{"compound": "Li2LaScTe4", "space_group": "P2/m, monoclinic", "system": "in the unit cell of Li2LaYTe4", "method": "HISS", "theoretical Eg [eV]": 1.9}